Computed values

La$_3$AuAg$_3$(100) surface [Imm2], 9.3 Å slab | optPBE-vdW (remark: doubtful: it includes the strain energy of another functional's geometry) | surface energy γ 0.9 J m-2